Computed values

Within rev-vdW-DF2//r2SCAN+rVV10, the reaction O-AlMeCl* + O → O-AlCl(CH2)* + OH (hydrogen abstraction by a radical; following O-H* + AlMe2Cl → O-AlMeCl* + CH4; the grafted Al is bonded to one O and two OH of the surface) on α-Al$_2$O$_3$(0001) hydroxylated to 15.3 bridging OH/nm² (1.37 nm² cell) (remark: not checked against measurements) is found to have a ΔE$_{rxn}$ (separated reactants → separated products) of -0.31 eV, a ΔE (separated reactants → adsorbed products, before desorption) of -1.20 eV and a ΔE$_{des}$ (gaseous product) of 0.89 eV.

Within ωB97M-V/SMD//B3LYP-D4 with no outer waters, aqueous [Ce(NO3)(H2O)7]²⁺ (capped square antiprismatic, doublet, ligand bound by 2 O; ligand, in any protonation state: nitrate) is found to have a minimum Wiberg bond index between Ce and the ligand's O atoms of 0.25, a max Ce–O(ligand) WBI of 0.26, a smallest Ce–O(water) Wiberg bond index (WBI) of 0.29 and a highest Wiberg bond index (WBI) between Ce and a coordinated water molecule of 0.32.

Cl on O's site next to F on O's site in monoclinic ZrO2 [P21/c] (charge -1, spin 1/2, on the O site with 3 Zr at a mean 2.09 Å and the O site with 3 Zr at a mean 2.09 Å, about C1 symmetry, nucleus: Cl with 4 Zr at 2.41 to 3.04 Å, 1 F at 2.64 Å and 3 O at 2.64 to 2.76 Å, part of the defect, 2.49 Å from the atom with the most spin) was studied in r2SCAN on HSE06 geometries (remark: this charge is never the stable one; the isotropic part lacks core polarization; in a test radical the isotropic part was over 25% off the all-electron value), where its ³⁵Cl isotropic HFCC equals -0.36 MHz and its ³⁵Cl dipolar hyperfine constant T (A∥ = a$_{iso}$ + 2T) equals 0.44 MHz.

Within DFT (r2SCAN), diamond (Fd-3m structure) in which tellurium substitutes for 0.781% of the carbon atoms (1.4×10²¹ impurities per cubic centimeter) (periodic array of neutral dopants, at the undoped r2SCAN lattice, site symmetry 3m, no spin-orbit coupling) (remark: not checked against measurements; another form is close in energy, and other methods may prefer it; one dopant per cell can't show mixed charge states) is found to have a free-carrier-to-dopant ratio n$_{free}$/N$_{dop}$ (carriers in host bands) of 0.00.

SiH2I2 adsorbed on Si-terminated Mo3Si(110) precovered with 3.7 PF3 per nm² (1.35 nm² cell) was studied in rev-vdW-DF2 (remark: this method missed its lab check on clean surfaces; the layer rearranges into a higher form than its reference, and a lower one may exist), where its adsorption energy E$_{ads}$ (negative = bound) equals -0.97 eV.

Within DFT (r2SCAN), Mn segregated to the coincidence interface between Ru(0001) and TiN(001) (most stable site, one solute atom per 1.01 nm², matched at 16:11 surface cells, rotated by 4.3°, TiN strained by 3.1% and -0.2%) (remark: an idealized interface, with no sites tried inside the TiN) is found to have a solute-to-nearest-Ru distance for the Mn solute of 2.53 Å, a solute-to-nearest-N distance for the Mn solute of 2.71 Å, a solute-to-nearest-Ti distance for the Mn solute of 2.81 Å, a Bader charge of the Mn solute of 0.64 e, a μ$_{Hirshfeld}$(Mn solute) of 3.42 μB and a Mn solute Voronoi volume of 13.8 Å3.

Within r2SCAN+rVV10, the ligand transfer F* + SiBr(CH3)3 → Br* + SiF(CH3)3, which hands Br to a top La atom (originally bonded to 9 F) on LaF3(0001) (1.33 nm² cell) (remark: not checked against measurements; includes a rearrangement after desorption) is found to have an E$_{des}$(product) of -0.28 eV.

Within rev-vdW-DF2, an ordered monolayer of the carboxylic acid C13H26O2 (R-COOH → RCOO* + ½ H2, R = dodecyl) on pristine (110) face of RuAl (5.32 molecules per nm², 2 per cell) (remark: this kind of calculation missed its lab check; r2SCAN+rVV10's magnetism here may be an artefact) is found to have a monolayer thickness d between the uppermost atoms of the uncoated substrate and of the molecules, neglecting H of 16.0 Å.

Within HSE06 on r2SCAN geometries, a Ga atom (bonded to 4 O; 3.61 Å from the defect) at an O vacancy holding two H (charge +2; as one H on metal and a hydroxyl; the missing O was bonded to 1 In and 2 Ga; nearest metals Ga at 1.8 Å, Ga at 1.9 Å, In at 2.5 Å, Ga at 3.2 Å and Ga at 3.6 Å) in non-crystalline In-Ga oxide of metal composition In:Ga = 1:5 (remark: such values missed their lab check; a learned potential made the glass) is found to have a ⁷¹Ga quadrupolar coupling constant C_Q of 25.7 MHz.

Within RPBE//rev-vdW-DF2, H$_2$ on H-precovered (8.8 nm⁻²) Al-terminated γ-TiAl(110) (1.37 nm² cell) (remark: the same calculation in rev-vdW-DF2 missed its lab check on clean surfaces) is found to have an adsorption energy E$_{ads}$ (negative = bound) of -0.15 eV and a shift in adsorption energy vs. the clean surface (positive if weaker) of -0.15 eV.

A Sn$_{N}$ center in niobium nitride Nb$_2$N [P$\bar{3}$1m, no. 162] (the lowest of the inequivalent sites) was studied in PBEsol on r2SCAN geometries (remark: not checked against measurements), where its heat of solution of tin (references: bulk Sn, N$_2$) equals 9.34 eV.

An Ag$_{Si}$ center in zincblende Si$_{0.5}$Ge$_{0.5}$ (an ordered alloy, charge -1, spin 1, about C3v symmetry, nucleus: Si with 4 Ge at 2.39 to 2.41 Å, 3.9 Å from the atom with the most spin, mean of 6 alike) was studied in PBEsol on HSE06 geometries (remark: the ground state is unsure; the isotropic part lacks core polarization), where its ²⁹Si isotropic hyperfine coupling constant equals -5.40 MHz and its silicon-29 dipolar hyperfine coupling constant (A∥ − A$_{iso}$)/2 equals -1.84 MHz.

O$_{C}$–O$_{C}$ in cubic diamond (C) (charge -1, spin 1/2, about Cs symmetry, nucleus: C with 4 C at 1.48 to 1.55 Å, 1.48 Å from the atom with the most spin, mean of 2 alike) was studied in r2SCAN on HSE06 geometries (remark: in a test radical the isotropic part was over 25% off the all-electron value), where its carbon-13 contact hyperfine coupling equals -26.4 MHz and its dipolar part of the ¹³C hyperfine interaction, (A∥ − A$_{iso}$)/2 equals 1.14 MHz.

The reaction O-AlMeCl* + N2H4 → O-AlCl(NHNH2)* + CH4 (co-reactant's ligand exchange; following O-H* + AlMe2Cl → O-AlMeCl* + CH4; the grafted Al is bonded to one O and one OH of the surface) on low-cristobalite SiO$_2$(101) carrying 4.9 single (Q³) SiOH groups per 100 Å² (1.63 nm² cell) was studied in r2SCAN+rVV10, where its TS imaginary frequency (lower bound) equals 548 cm⁻¹.

thermal ALD growth of Rh on the Rh(211) surface with (η5-C5H5)Rh(η4-C4H6), O$_2$ and H$_2$ pulsed in that order (doses: 10 Pa for 2 s then 100 Pa for 10 s then 100 Pa for 10 s, with 5 s purges) was studied in a mean-field microkinetic model on rev-vdW-DF2 (worse than guessing on published processes) (remark: this model missed its lab check; every site acts as a step edge in the model; the precursor already loosens a ligand as it lands; the model has no sink for the precursor's carbon, so any that stays limits growth; saturation is unsure, as dense layers rebuild the surface; the precursor may go on decomposing, so the real window may end far lower; the film may be impure), where its ALD window start temperature (temperature scan 50 to 400 °C) equals 150 °C.

Within DFT (r2SCAN), an As$_{i}$ center in wurtzite BeO (charge +3) is found to have a nearest-neighbor As–O distance of 1.80 Å, a k$_{stretch}$(As–O) for the nearest O of 18.1 eV/Å², a distance between As and its 2nd closest neighboring O atom of 1.87 Å, a k$_{stretch}$(As–O) for the 2nd closest O atom to As of 8.3 eV/Å², a d(As–O) for the 3rd–4th nearest O atoms of 1.88 Å and an As–O stretching force constant for the 3rd to 4th nearest O atoms of 9.4 eV/Å².